Zr$_{3}$Mn$_{2}$Zn (P4/mmm) by DFT-PBEsol => formation energy -0.14 eV per atom
Cd$_{2}$TaNbO$_{7}$ (Cm) by optB88-vdW (remark: doubtful: it includes the strain energy of another functional's geometry) => formation energy -2.53 eV per atom
Fe3Pt (P63/mmc) by PET-OMat-S (machine-learned potential) => formation energy -0.07 eV per atom
Ba3Au2Ge4 (C2/m) by optB88-vdW (remark: doubtful: it includes the strain energy of another functional's geometry) => formation energy -0.68 eV per atom